Simulation summary

formula & space group & case & method & remark & result \\
\hline
ordered Cs0.5K0.5Br & R-3m & (11-20)-oriented surface, t_film = 5.0 Å & PW91 & - & ionization energy 5.71 eV \\
Co3Ru & P63/mmc & - & GGA-PBEsol & doubtful & magnetic moment per atom 0.82 μB/atom \\